With DFT (r2SCAN), we obtain for grain boundary diffusion of F along the Σ5 (310)[001] symmetric tilt grain boundary in fcc Rh (remark: this method missed its lab check) a segregation energy referenced to the solute's lowest-energy site in bulk Rh (negative values favor segregation) of -1.50 eV.